## monoclinic hafnium(IV) oxide, interstitial Co atom, charge 0, spin 1/2, about C1 symmetry, nucleus: O with 4 Hf at 2.10 to 2.29 Å, 2.89 Å from the atom with the most spin
r²SCAN on HSE06 geometries results
C_Q(¹⁷O): 0.74 MHz
local spin population from Voronoi analysis: -0.040 electrons

## alpha-quartz silicon(IV) oxide (space group P3221), Si interstitial, charge +1, spin 1/2, about C1 symmetry, nucleus: O with 2 Si at 1.60 to 1.64 Å, 2.78 Å from the atom with the most spin
r²SCAN on HSE06 geometries results
remark: the state is in doubt
C_Q(¹⁷O): -5.12 MHz
local spin population from Voronoi analysis: 0.067 electrons